Computed values

With HSE06@PBE, we obtain for SiGe<sub>5</sub>N<sub>8</sub> [Pm, no. 6] (uniaxial strain ∥ [010]: -1.5%) a theoretical band gap of 4.06 eV. Calculations on Zr10AlIn6Sn [P-31m] with GGA-PBEsol yield a theoretical band gap of 0.00 eV. With WC, we obtain for TiMo3CN3 [P3m1] a theoretical band gap of 0.00 eV. With HSE03, we obtain for a nanosheet of TiSn<sub>3</sub>S<sub>7</sub>Se a theoretical band gap of 1.08 eV. Calculations on Ge3TiO8 [C2/m] with DFT-LDA yield a theoretical band gap of 1.59 eV. Calculations on Li4C2PN3 [Amm2] (-1.2% uniaxial strain along [001]) with HSE06@PBE yield a theoretical band gap of 2.91 eV. With GW (G₀W₀@PBE), we obtain for RbCl [Fm-3m, no. 225] (constrained to the KCl lattice) a theoretical band gap of 8.23 eV. In the lab, unstrained RbCl (rocksalt, Fm-3m) shows a band gap of 8.2 eV (80 K, direct, Γ15(3/2)-Γ1 interband threshold, optical absorption). With DFT-LDA, we obtain for a sheet of GaS a theoretical band gap of 2.58 eV. Calculations on cristobalite-type BPO<sub>4</sub> (uniaxial strain ∥ [110]: -0.5%) with HSE06 hybrid DFT yield a theoretical band gap of 9.24 eV. Calculations on NiWO<sub>4</sub> [P2/c, no. 13] (uniaxial strain ∥ [001]: -2.4%) with mBJ yield a theoretical band gap of 2.99 eV. In the lab, unstrained NiWO4 (wolframite, P2/c) shows a band gap of 2.97 eV. With WC, we obtain for Ba<sub>6</sub>PbSnO<sub>2</sub> [P4/mmm, no. 123] a theoretical band gap of 0.00 eV. With GGA-PBE, we obtain for NiAu<sub>2</sub>InSn [P3m1, no. 156] (1.5 GPa) a theoretical band gap of 0.00 eV. With HSE06@PBE, we obtain for CdZn<sub>2</sub>O<sub>3</sub> [Cm, no. 8] a theoretical band gap of 1.56 eV. With GW (G₀W₀@PBEsol), we obtain for HfZr<sub>2</sub>TiO<sub>8</sub> [Cmm2, no. 35] a theoretical band gap of 4.30 eV. With GGA-PBE, we obtain for PbPtF<sub>6</sub> [R-3m, no. 166] a theoretical band gap of 1.86 eV. Calculations on ZnSiN<sub>2</sub> [P3m1, no. 156] (+2% equibiaxial strain in (11-20)) with HSE06@PBE yield a theoretical band gap of 1.80 eV.